[DFT-r2SCAN] Al1 Ni8 Sc3 (space group #160): compression modulus = 162 GPa
[DFT-r2SCAN] Al1 Ni7 (space group #225): compression modulus = 195 GPa
[DFT-r2SCAN] Co5 Fe2 Ir1 (space group #139): compression modulus = 217 GPa
[DFT-r2SCAN] Ag1 Nb1 Pd6 (space group #123): compression modulus = 179 GPa
[DFT-r2SCAN] Mg1 Ru2 Si1 (space group #225): compression modulus = 212 GPa
[DFT-r2SCAN] Ga1 Pt3 (space group #140): compression modulus = 233 GPa
[DFT-r2SCAN] Ba6Pd2PtAu (space group R3): compression modulus = 23 GPa
[DFT-r2SCAN] Fe6 In1 Y12 (space group #204): compression modulus = 54 GPa
[r2SCAN+rVV10] Bi6 Ca2 In1 (space group #12): compression modulus = 36 GPa
[DFT-r2SCAN] low-temperature argyrodite Li6AsS5I: compression modulus = 28 GPa
[r2SCAN+rVV10] Al1 La5 Se4 (space group #87): compression modulus = 66 GPa
[r2SCAN+rVV10] Ca2 Sb4 Sc3 (space group #14): compression modulus = 61 GPa
[DFT-r2SCAN] C2 Cr1 La1 (space group #38): compression modulus = 126 GPa
[r2SCAN+U] FeSb2O6 (space group P42/mnm): compression modulus = 197 GPa
[DFT-r2SCAN] La2Co2GeSi (space group P4mm): compression modulus = 57 GPa
[DFT-r2SCAN] Ba3 H12 Ir2 (space group #164): compression modulus = 37 GPa
[DFT-r2SCAN] Al3 Ir1 (space group #194): compression modulus = 165 GPa
[DFT-r2SCAN] Co1 Pd1 Pt1 (space group #63): compression modulus = 213 GPa
[DFT-r2SCAN] Pd8 Rh1 (space group #139): compression modulus = 190 GPa
[DFT-r2SCAN] C1 N4 O2 Rb1 (space group #15): compression modulus = 21 GPa
[DFT-r2SCAN] Co1 La1 N3 (space group #2): compression modulus = 73 GPa
[DFT-r2SCAN] TbS2 (space group P4/nmm): compression modulus = 99 GPa
[r2SCAN+U] KFeTeO6 (space group P312): compression modulus = 57 GPa
[DFT-r2SCAN] Nb4AlC2Sb (space group P-6m2): compression modulus = 180 GPa
[DFT-r2SCAN] C36 Laves phase MgNi2: compression modulus = 138 GPa
[DFT-r2SCAN] TiRuPtZn (space group F-43m): compression modulus = 221 GPa
[DFT-r2SCAN] Sr-hardystonite (strontium zinc silicate): compression modulus = 98 GPa
[DFT-r2SCAN] SrYZn4 (space group P6/mmm): compression modulus = 52 GPa
[DFT-r2SCAN] ZrTa2NbB4 (space group Pmm2): compression modulus = 256 GPa
[DFT-r2SCAN] La4 O7 Pt1 (space group #12): compression modulus = 128 GPa
[DFT-r2SCAN] B1 C1 Lu1 Ni1 (space group #129): compression modulus = 178 GPa
[r2SCAN+U] RbCuFe(PO4)2 (space group P21/c): compression modulus = 83 GPa